DFT results

crystal	space group	functional	result
Sc7Zr2	Cmcm, #63	DFT-r2SCAN	smallest zirconium–zirconium separation d_min 3.11 angstrom; minimum Sc–Zr interatomic distance 3.15 angstrom; smallest scandium–scandium separation d_min 3.17 angstrom
V3Ru5	Cmmm	DFT-r2SCAN	minimum V–Ru interatomic distance 2.47 angstrom; smallest ruthenium–ruthenium separation d_min 2.62 angstrom
Sr2(Se2O5)(SeO3)	P-1, #2	DFT-r2SCAN	minimum Se–O interatomic distance 1.64 angstrom; minimum Sr–O interatomic distance 2.46 angstrom
Mg2Zn2In3	Cmmm	DFT-r2SCAN	smallest zinc–zinc separation d_min 2.50 angstrom; minimum Zn–In interatomic distance 2.67 angstrom; minimum Mg–Zn interatomic distance 2.82 angstrom; smallest indium–indium separation d_min 3.02 angstrom
NdHoH2Cl4	P-6m2	r2SCAN+rVV10	minimum Ho–H interatomic distance 2.19 angstrom; minimum Nd–H interatomic distance 2.19 angstrom; minimum Ho–Cl interatomic distance 2.78 angstrom; minimum Nd–Cl interatomic distance 2.85 angstrom
V4O5F7	P1, #1	r2SCAN+U	minimum V–O interatomic distance 1.60 angstrom; minimum V–F interatomic distance 1.89 angstrom
LaMnRuGe2	I-4m2, #119	DFT-r2SCAN	minimum Mn–Ge interatomic distance 2.49 angstrom; minimum Ru–Ge interatomic distance 2.49 angstrom; minimum La–Ge interatomic distance 3.23 angstrom
SrCa7Mn5Ti3O23	P1	r2SCAN+U	minimum Ti–O interatomic distance 1.76 angstrom; minimum Mn–O interatomic distance 1.87 angstrom; minimum Ca–O interatomic distance 2.31 angstrom; minimum Sr–O interatomic distance 2.45 angstrom